| Crystal | Symmetry | Case | Functional | Remark | Lattice thermal conductivity within one 100 nm grain (a) [W/(m K)] | Lattice thermal conductivity within one 100 nm grain (b) [W/(m K)] | Lattice thermal conductivity within one 100 nm grain (c) [W/(m K)] |
|---|---|---|---|---|---|---|---|
| Ba3Sc2O5Se | P4/mmm, tetragonal | at 300 K | r²SCAN | - | 3.7 | 3.7 | 1.1 |
| CsDyCdTe3 | Cmcm | at 300 K | r²SCAN+rVV10 | - | 1.3 | 0.37 | 0.93 |
| CaZn2Ti2O7 | Imm2 | at 600 K | r²SCAN | - | 3.6 | 2.2 | 2.5 |
| Cr2TiO4 | I4_1/amd, tetragonal | at 300 K | r²SCAN+U | - | 9.0 | 9.0 | 1.2 |
| alpha-yttrium disilicate | - | at 300 K | r²SCAN | - | 2.0 | 2.0 | 1.6 |
| YAM (YAM) | - | at 300 K | r²SCAN | - | 2.0 | 1.9 | 1.5 |
| CsKYb2P2 | P4mm, tetragonal | at 300 K | r²SCAN+rVV10 | - | 0.93 | 0.93 | 0.39 |
| AgGaTe2 (silver gallium telluride) | R3m, rhombohedral | at 300 K | r²SCAN+rVV10 | metallic, and in good metals electrons carry most of the heat; the lattice part leaves out scattering by electrons, so may be too high | 1.2 | 1.2 | 0.70 |
| CuRhO2 | P6_3/mmc, hexagonal | at 600 K | r²SCAN | - | 20 | 20 | 20 |
| BaYCuCoO5 | P4mm, tetragonal | at 600 K | r²SCAN+U | - | 2.8 | 2.8 | 1.1 |
| MgBe2N2 | P-3m1, trigonal | at 600 K | r²SCAN | - | 17 | 17 | 9.2 |
| Mg5Ni3O8 | R-3m, rhombohedral | at 300 K | r²SCAN+U | - | 14 | 14 | 11 |
| MgSbF5 | P2_1/c, monoclinic | at 300 K | r²SCAN | - | 2.0 | 1.6 | 1.6 |
| Sr2Ca2As2O | I4/mmm | at 300 K | r²SCAN+rVV10 | - | 3.4 | 3.4 | 2.1 |
| Li2GaAlSe4 | I-4, tetragonal | at 300 K | r²SCAN | - | 4.3 | 4.3 | 5.6 |
| Sm3(BO3)S3 | P-1, triclinic | at 600 K | r²SCAN | - | 1.6 | 1.1 | 1.3 |
| Sr2Al(CO3)F5 | P21/c | at 300 K | r²SCAN | - | 1.4 | 1.2 | 1.6 |
| Li3VO4·6H2O | R3 | at 300 K | r²SCAN | - | 2.3 | 2.3 | 2.2 |
| Rb3BAs2 | C2/c | at 300 K | r²SCAN+rVV10 | - | 0.57 | 0.43 | 0.58 |
| Zr3NiO | Cmcm, orthorhombic | at 600 K | r²SCAN | metallic, and in good metals electrons carry most of the heat; by r2SCAN, their part is 11 W/(m K) at 300 K; the lattice part leaves out scattering by electrons, so may be too high | 3.5 | 2.2 | 2.8 |
| ordered ZrSe1.5S1.5 | Pm, monoclinic | at 600 K | r²SCAN+rVV10 | - | 2.4 | 5.2 | 0.39 |
| RbKHg2As2 | P-3m1, trigonal | at 300 K | r²SCAN+rVV10 | metallic, and in good metals electrons carry most of the heat; the lattice part leaves out scattering by electrons, so may be too high | 1.3 | 1.3 | 0.40 |
| NaCdVO4 | Cmcm, orthorhombic | at 300 K | r²SCAN | - | 2.0 | 1.6 | 2.5 |
| Zn3MoN4 | Pmn21 | at 300 K | r²SCAN | - | 11 | 10 | 13 |